Calculated properties

Hg<sub>4</sub>TeSO<sub>8</sub> (P2) | MACE-MPA-0+D3(BJ) (machine-learned potential) | shear modulus (Hill average) 11.33 GPa | Young's modulus (Hill average) 30.86 GPa | highest zone-centre vibration of the computed cell 1124 cm⁻¹ | energy of mixing from Hg2SO4 and Hg2TeO4 in the P2/c structure 9.201 meV/atom | Poisson's ratio (Hill average) 0.362
RhPdAs, film with its surfaces parallel to the (100) planes, ~8 Å thick, indexed on the ordered crystal's axes | PBEsol+DMFT | largest lasting moment of a d shell in the paramagnet 0.079 μB | largest instantaneous moment of a d shell 1.209 μB | mass enhancement of the quasiparticles 1.132
Ca<sub>3</sub>Al<sub>2</sub>P<sub>4</sub> (C2/c), substitutional gallium impurity at the aluminum site, site fraction 1/8 | DFT-PBEsol | theoretical widest gap near the Fermi level 1.095 eV | theoretical gap between filled and empty levels 1.095 eV
LaCo<sub>2</sub>Ga<sub>5</sub>(100) slab (Immm), 9.9 Å thick film | DFT-r2SCAN | density of states within about 0.2 eV of the Fermi level 0.612 states/eV per atom
Mo3Ru (Pm-3n), Cu substituting for Ru, 1 in 8 | r2SCAN+SOC | density of states within about 0.4 eV of the Fermi level 0.988 states/eV per atom
Hf<sub>2</sub>Ge (I4/mcm), substitutional beryllium impurity at the germanium site, site fraction 1/8 | rev-vdW-DF2 | density of states within about 0.4 eV of the Fermi level 0.618 states/eV per atom
CaGa<sub>4</sub>O<sub>7</sub> (C2/c), substitutional germanium impurity at the oxygen site (site 1 of 4), site fraction 1/14 | MACE-MPA-0 (machine-learned potential) | substitution energy 6.89 eV
Ga<sub>3</sub>PAs<sub>2</sub> (C222<sub>1</sub>), neutral arsenic-on-phosphorus antisite, 24 atoms per supercell | DFT-HSE06 | theoretical widest gap near the Fermi level 1.785 eV | theoretical gap between filled and empty levels 1.785 eV